Calculated properties

We ran r2SCAN+rVV10 on a cluster of 3 Mg atoms on the bare GaAs(110) surface (best structure from the search, no reaction with the substrate) (remark: this method missed its lab check; may include a change of the surface itself; the flat form isn't level) and found that its binding energy per atom against isolated adatoms (positive if bound) is 0.01 eV, its energy to detach one atom as an isolated adatom is 0.36 eV, its energy per atom relative to the bulk metal is 0.18 eV and its binding energy per atom against free atoms (positive if bound) is 1.64 eV.
When gaseous Te(vinyl)2 (name: divinyltellurium) is calculated with binary-encounter-Bethe (BEB) theory on G0W0 levels//ωB97X-D3(BJ) (remark: this method missed its lab check), the peak total electron-impact ionization cross section is 16.2 Å².